| crystal | symmetry | theory | CBM effective mass [m₀] |
|---|---|---|---|
| CdMg2As2 | P3m1, trigonal | r²SCAN | 0.21 |
| SnCsICl2 | P4/mbm, tetragonal | r2SCAN+rVV10 | 0.13 |